First-principles data

1. Nb, (110) film, about 12 Å thick, with Mn for the outermost Nb: DFT (PBEsol) net magnetic moment 1.39 μB/atom
2. spinel Fe2ZnO4: PW91 (remark: not the ground state) net magnetic moment 1.34 μB/atom
3. Bi2MnS2Te2 in R3m, #160, sheet, 1 layer: rev-vdW-DF2 net magnetic moment 0.71 μB/atom
4. VCo3 in I4/mmm, (100) surface, 6.9 Å film: DFT (PBEsol) (remark: doubtful) net magnetic moment 0.56 μB/atom
5. NiFe2Co3 in Pmm2, #25: DFT (PBEsol) net magnetic moment 1.74 μB/atom
6. Ni2Rh3 in C2/m, #12: DFT (PBE) net magnetic moment 0.25 μB/atom
7. NiFe in P-6m2, (11-20) surface, 8.6 Å film: r2SCAN meta-GGA net magnetic moment 1.79 μB/atom
8. CoFe5 in Cmmm, #65, (010) face, 6.0 Å film: DFT (PBE) net magnetic moment 2.48 μB/atom
9. Ni4Pd2Fe in C2/m, #12, (100) face, 8.5 Å film: r2SCAN meta-GGA net magnetic moment 1.00 μB/atom
10. rock-salt MnO in Fm-3m, (001) surface, 4.3 Å film: DFT (PBEsol) (remark: not the ground state) net magnetic moment 2.38 μB/atom
11. ordered EuHg0.5Cd0.5 in I4/mmm, #139: DFT (PBE) net magnetic moment 3.51 μB/atom
12. V2CoNi3Sn2 in Pn-3m: AM05 net magnetic moment 0.22 μB/atom
13. PbFeTh in P-62m, #189: DFT (PBEsol) net magnetic moment 0.23 μB/atom
14. Cu2Co in I4/mmm, #139, (100) face, 6.1 Å film: DFT (PBE) net magnetic moment 0.56 μB/atom
15. VFe2Co in P4/mmm: PW91 (remark: doubtful) net magnetic moment 1.12 μB/atom
16. NiCo2Fe3 in P4/mmm, #123: DFT (PBE) net magnetic moment 2.10 μB/atom
17. FeLa2O2S2 in C2/m, #12, (010) face, 5.8 Å film: DFT (PBEsol) net magnetic moment 0.48 μB/atom
18. NiO8ICl in R3, #146, sheet, 2 layers: r2SCAN meta-GGA net magnetic moment 0.18 μB/atom
19. LaTbTe6 in Amm2, #38: r2SCAN meta-GGA (remark: not the ground state) net magnetic moment 0.75 μB/atom
20. rock-salt CeTe: HSEsol net magnetic moment 0.53 μB/atom
21. 1T-CrTe2, sheet, 4 layers: DFT-LDA net magnetic moment 0.79 μB/atom
22. CrF3 in R-3c, (10-10) surface, 4.3 Å film: DFT (PBEsol) net magnetic moment 0.75 μB/atom
23. CuNi in C2/m, #12, (100) face, 16.2 Å film: revPBE net magnetic moment 0.12 μB/atom
24. AlFeF5 in Immm, #71, (100) face, 3.6 Å film: DFT (PBEsol) net magnetic moment 0.57 μB/atom
25. K2NiF4-type VSr2O4: revPBE net magnetic moment 0.13 μB/atom
26. alpha-Ti3O5, (001) face, 14.9 Å film: r2SCAN meta-GGA net magnetic moment 0.10 μB/atom
27. ZnCuMgO3 in P3m1, #156, (11-20) face, 9.6 Å film: r2SCAN meta-GGA net magnetic moment 0.17 μB/atom
28. GdKO2 in R-3m, #166: r2SCAN meta-GGA net magnetic moment 1.75 μB/atom
29. MnGa, (101) film, about 9 Å thick ({111} on the underlying cubic axes): DFT (PBEsol) net magnetic moment 1.41 μB/atom
30. MnAs in Pnma, (001) surface, 11.9 Å film: r2SCAN meta-GGA net magnetic moment 1.35 μB/atom
31. V2WHfO8 in Pmmm, #47: DFT (PBEsol) net magnetic moment 0.28 μB/atom
32. Co3Fe2 in I4/mmm, #139, (001) face, 7.1 Å film: DFT (PBEsol) net magnetic moment 2.14 μB/atom